Within DFT-r2SCAN, an extra Ge atom in amorphous sp²-bonded BN (charge 0, mean over cells) (remark: not checked against measurements; the glass is a bond-switching model; the guest binds to a flaw of the glass in some cells; a lower path may be missing; the glass settles at the lowest site, which raises the barrier; may be too low, as a lower state was found) is found to have a diffusion barrier for 10 Å of travel starting at the global-minimum site of 3.79 eV.